Calculated properties

## Tl4C2Te5Se in No. 5
HSE06 results
electron effective mass: 0.61 m_e

## Cu4ScInAl2S4Se4 in C2, -1% biaxial strain in the (100) plane
r2SCAN results
electron effective mass: 0.22 m_e

## Ba3Y4O9 (barium yttrium oxide) in No. 146
PBEsol results
electron effective mass: 0.53 m_e

## C7H6N4S3 in No. 2
AK13 results
remark: doubtful
electron effective mass: 6.72 m_e

## ZnHgS2 (zinc mercury sulfide) in No. 156, at 2 GPa
PBEsol results
electron effective mass: 0.07 m_e

## Ga2SeS in No. 10, -1% uniaxial strain along [010]
AK13 results
electron effective mass: 0.49 m_e

## ilmenite cadmium titanate in No. 148
r2SCAN results
electron effective mass: 2.03 m_e

## Cd5Mg2Te7 (cadmium magnesium telluride) in No. 160, -1.6% uniaxial strain along [0001]
r2SCAN results
electron effective mass: 0.12 m_e

## KLuO2 (potassium lutetium oxide) in No. 194
PBEsol results
electron effective mass: 0.39 m_e

## C6H12N2O8 in No. 2, at 4 GPa
HSE06+D3 results
remark: doubtful
electron effective mass: 3.60 m_e

## Ba2Si3O8 in P21, -0.75% biaxial strain in the (001) plane
r2SCAN+D3(BJ)-ATM results
electron effective mass: 0.47 m_e

## In2AsPS6 in No. 59
AM05 results
electron effective mass: 1.06 m_e